Calculated properties

With HSE, we obtain for orthorhombic AgHg2InTe2Se2 (No. 42) a heat of formation of -0.38 eV/atom.